Simulation summary

Crystal; Case; Functional; Result
reaction intermediate for cleavage of the Ge–O bond in Ge(OH)3-OGeH3 (GeO2 cluster model) by HCl in aqueous solution; "3 further explicit waters, etchant at 1 mol/L, its parts already together, associative path; at this point: adduct"; ωB97M-V/SMD//B3LYP-D4; "Ge-O Wiberg bond order (bond to the leaving group) 0.48; intrinsic atomic orbital charge on the central Ge 1.62 e; intrinsic atomic orbital charge on the leaving O -0.79 e; Ge-Cl Wiberg bond order (new bond) 0.58"
third transition state in the aqueous cleavage of the Ge-O bond of Ge(OH)2F-OGe(OH)3 (a cluster model of GeO2) by F⁻; "3 further explicit waters, etchant at 1 mol/L, associative path; at this point: 2 H transfers"; ωB97M-V/SMD//B3LYP-D4; "Ge-O Wiberg bond order (bond to the leaving group) 0.42; intrinsic atomic orbital charge on the central Ge 1.73 e; intrinsic atomic orbital charge on the leaving O -0.89 e"
third transition state in the aqueous cleavage of the Ge-O bond of GeF3-OSiH3 (a cluster model of SiGe's oxide) by F⁻; "3 further explicit waters, etchant at 1 mol/L, associative path; at this point: 2 H transfers"; ωB97M-V/SMD//B3LYP-D4; "Ge-O Wiberg bond order (bond to the leaving group) 0.45; intrinsic atomic orbital charge on the central Ge 1.82 e; intrinsic atomic orbital charge on the leaving O -0.90 e"
second transition state in the aqueous cleavage of the Ge-O bond of Ge(GeH3)3-OH (a cluster model of germanium) by HF2⁻; "3 further explicit waters, etchant at 1 mol/L, associative path; at this point: H transfer"; ωB97M-V/SMD//B3LYP-D4; "Ge-O Wiberg bond order (bond to the leaving group) 0.31; intrinsic atomic orbital charge on the central Ge 0.46 e; intrinsic atomic orbital charge on the leaving O -0.76 e"
the fourth transition state in the aqueous cleavage of the Ge-O bond of Ge(OH)F2-OGe(OH)3 (a cluster model of GeO2) by H3PO4; "3 further explicit waters, etchant at 1 mol/L, associative path; at this point: 2 H transfers"; ωB97M-V/SMD//B3LYP-D4; "Ge-O Wiberg bond order (bond to the leaving group) 0.38; intrinsic atomic orbital charge on the central Ge 1.78 e; intrinsic atomic orbital charge on the leaving O -0.78 e"
transition state of the first step in aqueous-phase Ge-O cleavage of the GeO2 model compound Ge(OH)F2-OGe(OH)3 by F⁻; "3 further explicit waters, etchant at 1 mol/L, associative path; at this point: Ge-F forms"; ωB97M-V/SMD//B3LYP-D4; "Ge-O Wiberg bond order (bond to the leaving group) 0.81; intrinsic atomic orbital charge on the central Ge 1.88 e; intrinsic atomic orbital charge on the leaving O -0.93 e; Ge-F Wiberg bond order (forming bond) 0.06"
fourth transition state in the aqueous cleavage of the Ge-O bond of GeCl(OH)2-OGeH3 (a cluster model of GeO2) by F⁻; "3 further explicit waters, etchant at 1 mol/L, associative path; at this point: Ge-O breaks"; ωB97M-V/SMD//B3LYP-D4; "Ge-O Wiberg bond order (bond to the leaving group) 0.16; intrinsic atomic orbital charge on the central Ge 1.62 e; intrinsic atomic orbital charge on the leaving O -0.83 e"
transition state of the first step in aqueous-phase Ge-O cleavage of the GeO2 model compound Ge(OGeH3)(OH)2-OGeH3 by F⁻; "3 further explicit waters, etchant at 1 mol/L, associative path; at this point: Ge-F forms"; ωB97M-V/SMD//B3LYP-D4; "Ge-O Wiberg bond order (bond to the leaving group) 0.78; intrinsic atomic orbital charge on the central Ge 1.73 e; intrinsic atomic orbital charge on the leaving O -0.94 e; Ge-F Wiberg bond order (forming bond) 0.11"
the first intermediate in the aqueous cleavage of the Ge-O bond of Ge(OH)3-OGeH3 (a cluster model of GeO2) by water; "3 further explicit waters, in pure water, associative path; at this point: adduct"; ωB97M-V/SMD//B3LYP-D4; "Ge-O Wiberg bond order (bond to the leaving group) 0.73; intrinsic atomic orbital charge on the central Ge 1.73 e; intrinsic atomic orbital charge on the leaving O -0.92 e"
intermediate in the aqueous cleavage of the Ge-O bond of Ge(GeH3)3-OH (a cluster model of germanium) by F⁻; "3 further explicit waters, etchant at 1 mol/L, associative path; at this point: adduct"; ωB97M-V/SMD//B3LYP-D4; "Ge-O Wiberg bond order (bond to the leaving group) 0.52; intrinsic atomic orbital charge on the central Ge 0.47 e; intrinsic atomic orbital charge on the leaving O -0.84 e; Ge-F Wiberg bond order (new bond) 0.21"
first intermediate of Ge–O bond scission in Ge(OH)F2-OGe(OH)3 (GeO2 cluster model) by aqueous HF2⁻; "3 further explicit waters, etchant at 1 mol/L, associative path; at this point: adduct"; ωB97M-V/SMD//B3LYP-D4; "Ge-O Wiberg bond order (bond to the leaving group) 0.69; intrinsic atomic orbital charge on the central Ge 1.86 e; intrinsic atomic orbital charge on the leaving O -0.92 e"
second transition state in the aqueous cleavage of the Ge-O bond of Ge(OH)3-OSiH3 (a cluster model of SiGe's oxide) by HF2⁻; "3 further explicit waters, etchant at 1 mol/L, associative path; at this point: Ge-O breaks and H transfer"; ωB97M-V/SMD//B3LYP-D4; "Ge-O Wiberg bond order (bond to the leaving group) 0.08; intrinsic atomic orbital charge on the central Ge 1.81 e; intrinsic atomic orbital charge on the leaving O -0.92 e"
first intermediate in the aqueous cleavage of the Ge-O bond of Ge(OH)3-OH by HF2⁻; "3 further explicit waters, etchant at 1 mol/L, associative path; at this point: adduct"; ωB97M-V/SMD//B3LYP-D4; "Ge-O Wiberg bond order (bond to the leaving group) 0.68; intrinsic atomic orbital charge on the central Ge 1.76 e; intrinsic atomic orbital charge on the leaving O -0.85 e; Ge-F Wiberg bond order (new bond) 0.46"
TS2 (aqueous Ge–O cleavage by H2PO4⁻, Ge(OH)3-OGe(OH)3 cluster model of GeO2); "3 further explicit waters, etchant at 1 mol/L, associative path; at this point: H transfer"; ωB97M-V/SMD//B3LYP-D4; "Ge-O Wiberg bond order (bond to the leaving group) 0.43; intrinsic atomic orbital charge on the central Ge 1.73 e; intrinsic atomic orbital charge on the leaving O -0.86 e"
fourth intermediate in the aqueous cleavage of the Ge-O bond of Ge(OH)F2-OGe(OH)3 (a cluster model of GeO2) by H2O2 (keeping its O-O bond); "3 further explicit waters, etchant at 1 mol/L, associative path; at this point: adduct"; ωB97M-V/SMD//B3LYP-D4; "Ge-O Wiberg bond order (bond to the leaving group) 0.34; intrinsic atomic orbital charge on the central Ge 1.77 e; intrinsic atomic orbital charge on the leaving O -0.79 e"
the second transition state in the aqueous cleavage of the Ge-O bond of Ge(OH)2F-OGe(OH)3 (a cluster model of GeO2) by HF; "3 further explicit waters, etchant at 1 mol/L, associative path; at this point: H transfer"; ωB97M-V/SMD//B3LYP-D4; "Ge-O Wiberg bond order (bond to the leaving group) 0.67; intrinsic atomic orbital charge on the central Ge 1.81 e; intrinsic atomic orbital charge on the leaving O -0.92 e"
second transition state in the aqueous cleavage of the Ge-O bond of Ge(OH)2F-OSiH3 (a cluster model of SiGe's oxide) by water; "3 further explicit waters, in pure water, associative path; at this point: H transfer"; ωB97M-V/SMD//B3LYP-D4; "Ge-O Wiberg bond order (bond to the leaving group) 0.70; intrinsic atomic orbital charge on the central Ge 1.78 e; intrinsic atomic orbital charge on the leaving O -0.99 e"
the second transition state in the aqueous cleavage of the Ge-O bond of Ge(OH)3-OSiH3 (a cluster model of SiGe's oxide) by acid hydrolysis with H3O⁺; "3 further explicit waters, etchant at 1 mol/L, associative path; at this point: H transfer"; ωB97M-V/SMD//B3LYP-D4; "Ge-O Wiberg bond order (bond to the leaving group) 0.48; intrinsic atomic orbital charge on the central Ge 1.74 e; intrinsic atomic orbital charge on the leaving O -0.87 e"
first intermediate of Ge–O bond scission in Ge(OH)3-OGe(OH)3 (GeO2 cluster model) by aqueous HF2⁻; "3 further explicit waters, etchant at 1 mol/L, associative path; at this point: adduct"; ωB97M-V/SMD//B3LYP-D4; "Ge-O Wiberg bond order (bond to the leaving group) 0.55; intrinsic atomic orbital charge on the central Ge 1.76 e; intrinsic atomic orbital charge on the leaving O -0.93 e; Ge-F Wiberg bond order (new bond) 0.47"
second intermediate in the aqueous cleavage of the Ge-O bond of Ge(OH)3-OGe(OH)3 (a cluster model of GeO2) by NH2OH (by its O); "3 further explicit waters, etchant at 1 mol/L, associative path; at this point: adduct"; ωB97M-V/SMD//B3LYP-D4; "Ge-O Wiberg bond order (bond to the leaving group) 0.35; intrinsic atomic orbital charge on the central Ge 1.73 e; intrinsic atomic orbital charge on the leaving O -0.81 e"
the first intermediate in the aqueous cleavage of the Ge-O bond of Ge(OH)F2-OGe(OH)3 (a cluster model of GeO2) by HF with H3O⁺; "3 further explicit waters, etchant at 1 mol/L, its parts already together, associative path; at this point: adduct"; ωB97M-V/SMD//B3LYP-D4; "Ge-O Wiberg bond order (bond to the leaving group) 0.66; intrinsic atomic orbital charge on the central Ge 1.87 e; intrinsic atomic orbital charge on the leaving O -0.90 e"
the first transition state in the aqueous cleavage of the Ge-O bond of GeCl(OH)2-OGeH3 (a cluster model of GeO2) by HCl; "3 further explicit waters, etchant at 1 mol/L, its parts already together, associative path; at this point: Ge-Cl forms"; ωB97M-V/SMD//B3LYP-D4; "Ge-O Wiberg bond order (bond to the leaving group) 0.69; intrinsic atomic orbital charge on the central Ge 1.52 e; intrinsic atomic orbital charge on the leaving O -0.90 e; Ge-Cl Wiberg bond order (forming bond) 0.27"
TS2 (aqueous Ge–O cleavage by HF2⁻, GeCl2(OH)-OGeH3 cluster model of GeO2); "3 further explicit waters, etchant at 1 mol/L, associative path; at this point: Ge-F forms and 3 H transfers"; ωB97M-V/SMD//B3LYP-D4; "Ge-O Wiberg bond order (bond to the leaving group) 0.68; intrinsic atomic orbital charge on the central Ge 1.47 e; intrinsic atomic orbital charge on the leaving O -0.90 e; Ge-F Wiberg bond order (forming bond) 0.15"